First-principles data

* YF₃ surface with (010) orientation, ligand transfer F* + Si(CH3)4 → CH3* + SiF(CH3)3, which hands CH3 to a top Y atom (originally bonded to 8 F), 1.66 nm^2 surface supercell: r²SCAN+rVV10 length of the newly formed C-Y bond in the product 2.58 Å